Simulation summary

TaAl (P2_1/m) by HSEsol → theoretical band-gap energy 0.00 eV; vs experiment: TaAl (phase not stated): band gap = 0 eV (metallic, no gap)
CsMgAgTe2 (I-4m2) by DFT (LDA) → CBM effective mass 0.16 m_0
NbW2Pt3 (P4/mmm) by PET-OMat-S (machine-learned potential) → stiffness matrix element C44 156.5 GPa, Poisson's ratio (Voigt–Reuss–Hill average) 0.282, longitudinal acoustic velocity (polycrystalline average) 4.838 km/s, isotropic aggregate VS 2.666 km/s, ΘD (elastic) 351.8 K
InAl5N4Sb2 (R3) by DFT-PBEsol → V/N 17.7 Å³/atom
FeCo2In4 (I4/mmm) by PBEsol+SOC (remark: doubtful) → total magnetic moment per atom 0.02 μB/atom
Be2TeO (P-4m2) by r2SCAN+D3(BJ) → density of states N(E) averaged over approximately EF ± 0.4 eV 0.097 states/eV per atom
Ca2AuB (R3m) by rSCAN → ΔHf -0.15 eV per atom
Na3Sr3AsSb2 (P-62m) by PET-OMat-S (machine-learned potential) → compression modulus 30 GPa
InGa3Sb3As (P3m1) by DFT-PBEsol → V/N 28.5 Å³/atom
delafossite PdCoO2 (R-3m), +0.8% biaxial strain in the (10-10) plane by DFT-r2SCAN → density of states N(E) averaged over approximately EF ± 0.2 eV 0.129 states/eV per atom, elastic strain energy 1.908 meV atom⁻¹, average in-plane stress (σxx + σyy)/2 (tensile > 0) 3.782 GPa
Mo2WAl (P4/mmm) by DFT-r2SCAN → ΘD (elastic) 378.3 K
KScTe2 (P-3m1) by DFT-PBEsol → softest optical mode frequency at q = 0 (negative if unstable) 88.80 1/cm